1. MgPbP2 (space group I-42d), +0.8% strain applied along the [001] axis: DFT-r2SCAN hole conductivity effective mass (directional harmonic mean) 0.206 mₑ, median of the optical transition energies 3.139 eV, strain energy E_s 0.229 meV atom⁻¹, σ_uniaxial (tensile > 0) 0.360 GPa
2. NaMg3CdP3 (space group Pmm2): DFT-PBEsol E_f -0.4 eV/atom
3. K2UF6 (space group P-62m): DFT-r2SCAN (remark: doubtful) lowest zone-center optical phonon frequency (negative if imaginary) 75.27 cm⁻¹
4. Y3IrCuNiAl3 (space group P-62c): DFT-PBEsol V/N 18 Å³/atom
5. PtCu6 (space group Fmmm): MACE-MPA-0 (machine-learned potential) V/N 13 Å³/atom
6. Mo5Ge3 (space group I4/mcm), strained +2.25% in shear between [100] and [001]: DFT-PBEsol calculated VBM–CBM gap 0.0 eV [experimental value: unstrained Mo5Ge3 (I4/mcm): band gap = 0 eV (metallic, no gap)]
7. Sc2FeGa4Sn2 (space group I4/mmm): OFR2 (remark: doubtful) density of states N(E) averaged over approximately E_F ± 0.2 eV 0.255 states/eV per atom
8. CuCl2, two-dimensional crystal, -2.4% in-plane uniaxial strain perpendicular to the shortest lattice vector: r2SCAN+D4 CBM depth below vacuum 6.3 eV
9. hexagonal K3Bi (space group P6_3/mmc), 2 GPa: DFT (LDA) (remark: without LO-TO splitting) highest Γ-point phonon frequency 158 cm⁻¹
10. HfFe4Zn2Ge (space group P4/mmm): DFT-PBEsol (remark: doubtful: it relaxed to a cell whose proportions differ from the given one's by over 8%) net spin moment 0.4 Bohr magnetons per atom
11. CoPt2In3 (space group P-3m1): PBEsol+DMFT largest paramagnetic-state d-shell local moment at long times 1.093 μ_B, largest instantaneous d-shell moment m_inst 1.597 μ_B, quasiparticle mass enhancement 2.890
12. HRhS2 (space group Pmn2_1): DFT (LDA) calculated VBM–CBM gap 0.4 eV